Simulation summary

Tl2MnPdF6 (P4/mmm, no. 123) by r2SCAN+U => formation energy -2.14 eV/atom
K2O2 (Cmce, no. 64) by r2SCAN+rVV10 => formation energy -1.23 eV/atom [experimental value: formation enthalpy = -496 kJ/mol (298 K)]
Li2FeO3 (P21/c) by r2SCAN+U => formation energy -1.86 eV/atom
W2Re3Co3B4 (Pm, no. 6) by DFT-PBE => formation energy -0.26 eV/atom